Calculated properties

Si0.5Ge0.5(100) with OH and H coadsorbed at the Si and Ge sites, respectively, of every dimer, on alternate sides of the row, N atom (bonded to 2 C and Hf; one of 3 alike) of intact adsorbed Hf(NMe2)4, adsorption density 0.82 nm⁻² by r2SCAN on r2SCAN+rVV10 geometries (remark: one random arrangement of the alloy; at best metastable, as a reacted form is lower) → initial-state Bader charge of N (no core hole) -1.29 e, Bader atomic charge q(N) in the core-hole final state, hole charge counted -1.20 e, ΔN_Bader of the adsorbate (core-hole state minus ground state, overestimates charge transfer) 0.12, initial-state N 1s CLS range over like atoms (max − min) 0.32 eV
amorphous Si3N4 with 4.3 F and 4.3 NH per nm², surface N atom (bonded to H and 2 Si, and to Al of the adsorbate; 0.8 Å below the adsorbate-free surface's top heavy atom) beside intact adsorbed AlMe3, coverage 0.86 per nm² by r2SCAN on r2SCAN+rVV10 geometries (remark: one small patch, and a learned potential made the glass; the surface is metastable, as it has a lower form) → initial-state Bader charge of N (no core hole) -2.03 e, Bader atomic charge q(N) in the core-hole final state, hole charge counted -1.63 e
bare NiAl(110), N atom (in a molecule with no bond to the surface; bonded to 2 C and Ta; N-C 1.44 to 1.45 Å, N-Ta 2.04 Å; one of 4 alike) of intact adsorbed Ta(NMe2)5, coverage 1.08 per nm² by r2SCAN on r2SCAN+rVV10 geometries → initial-state Bader charge of N (no core hole) -1.27 e, initial-state N 1s CLS range over like atoms (max − min) 0.18 eV
(-111)-oriented monoclinic ZrO2 after surface hydroxylation (4.5 × 10¹⁴ OH/cm² in bridging sites), N atom (bonded to N) of intact adsorbed N2O, adsorption density 0.75 nm⁻² by r2SCAN on r2SCAN+rVV10 geometries → initial-state Bader charge of N (no core hole) 0.47 e
InGaZnO4 (amorphous, 6.9 surface OH per nm²), N atom (bonded to 2 C and In, and to Ga of the surface; one of 2 alike) of intact adsorbed In(NMe2)3, adsorption density 0.86 nm⁻² by r2SCAN on r2SCAN+rVV10 geometries (remark: one small patch, and a learned potential made the glass; the surface is metastable, as it has a lower form) → initial-state Bader charge of N (no core hole) -1.26 e, Bader atomic charge q(N) in the core-hole final state, hole charge counted -1.20 e, ΔN_Bader of the adsorbate (core-hole state minus ground state, overestimates charge transfer) 0.25
AlN(10-10) surface with every topmost Al capped by one NH2 and every topmost N by one H, N atom (in C3H10AlN2O; bonded to H, N and Al; accepting an H bond from N) of the adsorbed product of the step N-AlMe(OiPr)* + N2H4 → N-Al(OiPr)(NHNH2)* + CH4 (earlier: AlMe2(OiPr) monomer binds at N-H and loses Me as CH4), adsorption density 1.08 nm⁻² by r2SCAN on r2SCAN+rVV10 geometries (remark: the product may have lower forms) → initial-state Bader charge of N (no core hole) -1.09 e, Bader atomic charge q(N) in the core-hole final state, hole charge counted -0.98 e, ΔN_Bader of the adsorbate (core-hole state minus ground state, overestimates charge transfer) 0.16
bare InP(110) surface, N atom (bonded to P and 3 In of the surface) of reacted NF3 (split into N (on In and P), 2 × F (on P) and F (on In)), adsorption density 0.68 nm⁻² by r2SCAN on r2SCAN+rVV10 geometries (remark: other products may be lower) → initial-state Bader charge of N (no core hole) -1.75 e, Bader atomic charge q(N) in the core-hole final state, hole charge counted -1.46 e, ΔN_Bader of the adsorbate (core-hole state minus ground state, overestimates charge transfer) 0.63
α-gallium mononitride, calcium-vacancy pair (Ca_Ga–V_N), charge state +2 by DFT (r2SCAN) (remark: the vacancy's electrons may be shared out unevenly) → ⟨q_Bader⟩ over 3 N atoms at 2.7 Å from the defect centre -1.65 e, ⟨q_Bader⟩ over 3 Ga atoms at 2.8 Å from the defect centre 1.45 e, Bader charge of one N atom 3.0 Å from the defect center -1.61 e, Bader charge of one Ga atom 3.1 Å from the defect center 1.61 e, ⟨q_Bader⟩ over 4 N atoms at 3.3 Å from the defect centre -1.59 e, ⟨q_Bader⟩ over 2 Ga atoms at 3.4 Å from the defect centre 1.62 e
α-cristobalite SiO2(101) with 2.4 OSiMe3 and 2.4 OH per nm², N atom (in a molecule with no bond to the surface; bonded to 2 H and N) of intact adsorbed N2H4, coverage 0.61 per nm² by r2SCAN on r2SCAN+rVV10 geometries (remark: one of several forms of this termination) → initial-state Bader charge of N (no core hole) -0.80 e, Bader atomic charge q(N) in the core-hole final state, hole charge counted -0.88 e, ΔN_Bader of the adsorbate (core-hole state minus ground state, overestimates charge transfer) 0.13
pristine Ir(111), N atom (in a molecule with no bond to the surface; bonded to H and 2 Si) of intact adsorbed SiMe3(NHSiMe3), adsorption density 0.98 nm⁻² by r2SCAN on r2SCAN+rVV10 geometries (remark: at best metastable, as a reacted form is lower) → initial-state Bader charge of N (no core hole) -1.96 e, Bader atomic charge q(N) in the core-hole final state, hole charge counted -1.57 e, ΔN_Bader of the adsorbate (core-hole state minus ground state, overestimates charge transfer) 0.31
Ru(0001)-(2×2) with 0.25 ML of O in hcp sites, N atom (in C8H20N2Si; bonded to 2 C and Si) of reacted SiH2(NEt2)2 (split into C8H20N2Si (on O and Ru) and 2 × H (on Ru)), adsorption density 0.57 nm⁻² by r2SCAN on r2SCAN+rVV10 geometries (remark: other products may be lower) → initial-state Bader charge of N (no core hole) -1.55 e, Bader atomic charge q(N) in the core-hole final state, hole charge counted -1.33 e, ΔN_Bader of the adsorbate (core-hole state minus ground state, overestimates charge transfer) 0.45
bare TiN(100), surface N atom (bonded to 5 Ti, and to C of the adsorbate; level with the adsorbate-free surface's top heavy atom) beside intact adsorbed CF2, coverage 0.86 per nm² by r2SCAN on r2SCAN+rVV10 geometries → initial-state Bader charge of N (no core hole) -1.68 e, Bader atomic charge q(N) in the core-hole final state, hole charge counted -1.43 e
hydroxylated monoclinic HfO2(-111), with 2.3 terminal OH, 2.3 bridging OH and 2.3 H2O per nm², N atom (in C6H18N3Sn; bonded to 2 C and Sn; accepting an H bond from O) of the adsorbed product of the step O-H* + Sn(NMe2)4 → O-Sn(NMe2)3* + HNMe2, coverage 0.76 per nm² by r2SCAN on r2SCAN+rVV10 geometries (remark: the product may have lower forms) → initial-state Bader charge of N (no core hole) -1.28 e, Bader atomic charge q(N) in the core-hole final state, hole charge counted -1.20 e, ΔN_Bader of the adsorbate (core-hole state minus ground state, overestimates charge transfer) 0.22
hydroxylated (001) surface of anatase TiO2 with 4.7 terminal OH groups per nm², N atom (in C8H20N2Ti; bonded to 2 C and Ti; one of 2 alike) of the adsorbed product of the step O-H* + O-Ti(NEt2)3* → (O)2Ti(NEt2)2* + HNEt2 (earlier: Ti(NEt2)4 binds at O-H and loses NEt2 as HNEt2), adsorption density 0.78 nm⁻² by r2SCAN on r2SCAN+rVV10 geometries (remark: the real surface's full reconstruction is left out; the product may have lower forms) → initial-state Bader charge of N (no core hole) -1.22 e, Bader atomic charge q(N) in the core-hole final state, hole charge counted -1.18 e, ΔN_Bader of the adsorbate (core-hole state minus ground state, overestimates charge transfer) 0.27, initial-state N 1s CLS range over like atoms (max − min) 0.19 eV